DFT results

Compound	Symmetry	experimental value	Functional	Remark	Result
PbF2	Fm-3m	zone-centre LO phonon = 337 cm⁻¹ (fluorite, single crystal, 295 K)	RPBE	-	highest phonon frequency as q → 0 including the nonanalytic term 297 1/cm; ωLO(q → 0) 297 1/cm
FeSb2O4	P42/mbc	-	DFT-LDA	the same as without the splitting, since it is a metal in LDA	highest phonon frequency as q → 0 including the nonanalytic term 637 1/cm
cubic ZrO2	Fm-3m	zone-centre LO phonon = 680 cm⁻¹ (fluorite)	PBE+D3	-	highest phonon frequency as q → 0 including the nonanalytic term 645 1/cm; ωLO(q → 0) 645 1/cm
AlB2-type MgB2	P6/mmm	-	rev-vdW-DF2	the same as without the splitting, since it is a metal in rev-vdW-DF2	highest phonon frequency as q → 0 including the nonanalytic term 684 1/cm
monoclinic KLuW2O8	-	-	r2SCAN+D3	-	highest phonon frequency as q → 0 including the nonanalytic term 949 1/cm
2H-WSe2	P63/mmc	-	RPBE	it relaxed far from the starting structure	highest phonon frequency as q → 0 including the nonanalytic term 294 1/cm
hcp Zn	P63/mmc	-	r2SCAN+D4	the same as without the splitting, since it has no polar mode	highest phonon frequency as q → 0 including the nonanalytic term 161 1/cm
La2Hf2O7 pyrochlore	-	-	DFT-LDA	-	highest phonon frequency as q → 0 including the nonanalytic term 764 1/cm
Co3O4	Fd-3m	-	B3LYP	-	highest phonon frequency as q → 0 including the nonanalytic term 715 1/cm
BaFe12O19	P63/mmc	-	revPBE+D3	D3 may have made this false; the same as without the splitting, since it is a metal in revPBE+D3	highest phonon frequency as q → 0 including the nonanalytic term 610 1/cm
SrBi2Nb2O9	Cmc21	-	HSE06+D3	-	highest phonon frequency as q → 0 including the nonanalytic term 928 1/cm
Ti2InC	P63/mmc	-	HSE06 hybrid DFT	the same as without the splitting, since it is a metal in HSE06	highest phonon frequency as q → 0 including the nonanalytic term 653 1/cm
scheelite-type CaMoO4	I41/a	-	r2SCAN0	-	highest phonon frequency as q → 0 including the nonanalytic term 962 1/cm
delafossite LaCuO2	R-3m	-	HSEsol	-	highest phonon frequency as q → 0 including the nonanalytic term 720 1/cm
wurtzite BeO	P63mc	zone-centre LO phonon = 1095 cm⁻¹ (wurtzite (bromellite), A1)	B3LYP	-	highest phonon frequency as q → 0 including the nonanalytic term 1108 1/cm
wurtzite CdS	P63mc	zone-centre LO phonon = 304 cm⁻¹ (wurtzite, A1)	r2SCAN+rVV10	-	highest phonon frequency as q → 0 including the nonanalytic term 300 1/cm
1T-ZrS2	-	-	DFT (PBE)	-	highest phonon frequency as q → 0 including the nonanalytic term 333 1/cm
rocksalt EuTe	Fm-3m	EuTe (phase not stated): zone-centre LO phonon = 145 cm⁻¹ (1.8 K, resonant Raman scattering)	revPBE+D3	the same as without the splitting, since it is a metal in revPBE+D3	highest phonon frequency as q → 0 including the nonanalytic term 125 1/cm
LiH	Fm-3m	zone-centre LO phonon = 1129 cm⁻¹ (6Li isotope, infrared reflectivity)	PBE+D3	-	highest phonon frequency as q → 0 including the nonanalytic term 1149 1/cm; ωLO(q → 0) 1149 1/cm
anatase (TiO2)	-	-	HSE06+D3	-	highest phonon frequency as q → 0 including the nonanalytic term 908 1/cm
Ti2AlC MAX phase	P63/mmc	-	HSE06 hybrid DFT	the same as without the splitting, since it is a metal in HSE06	highest phonon frequency as q → 0 including the nonanalytic term 670 1/cm
fluorite-type SrCl2	Fm-3m	zone-centre LO phonon = 243 cm⁻¹ (fluorite)	DFT (PBEsol)	-	highest phonon frequency as q → 0 including the nonanalytic term 226 1/cm; ωLO(q → 0) 226 1/cm
GaN	-	zone-centre LO phonon = 740 cm⁻¹ (wurtzite, single crystal, 298 K, E1, Raman scattering)	BLYP	-	highest phonon frequency as q → 0 including the nonanalytic term 677 1/cm
Na2Ti3O7	P21/m	-	B3LYP	-	highest phonon frequency as q → 0 including the nonanalytic term 955 1/cm
rock-salt YbS	Fm-3m	zone-centre LO phonon = 272 cm⁻¹ (300 K)	r2SCAN0	-	highest phonon frequency as q → 0 including the nonanalytic term 277 1/cm; ωLO(q → 0) 277 1/cm
AlSb	F-43m	zone-centre LO phonon = 340 cm⁻¹ (300 K)	r2SCAN meta-GGA	-	highest phonon frequency as q → 0 including the nonanalytic term 334 1/cm; ωLO(q → 0) 334 1/cm
tetragonal BiOI	-	-	r2SCAN+rVV10, harmonic	-	highest phonon frequency as q → 0 including the nonanalytic term 497 1/cm
CdCl2	R-3m	-	r2SCAN meta-GGA	-	highest phonon frequency as q → 0 including the nonanalytic term 234 1/cm
rock-salt CoO	Fm-3m	zone-centre LO phonon = 520 cm⁻¹ (rock-salt, neutron scattering)	rev-vdW-DF2	the same as without the splitting, since it is a metal in rev-vdW-DF2	highest phonon frequency as q → 0 including the nonanalytic term 372 1/cm
rutile SnO2	P42/mnm	-	r2SCANh	-	highest phonon frequency as q → 0 including the nonanalytic term 783 1/cm
alpha-KHF2	-	-	r2SCAN meta-GGA	-	highest phonon frequency as q → 0 including the nonanalytic term 1785 1/cm
V2GeC	P63/mmc	-	revPBE	the same as without the splitting, since it is a metal in revPBE	highest phonon frequency as q → 0 including the nonanalytic term 664 1/cm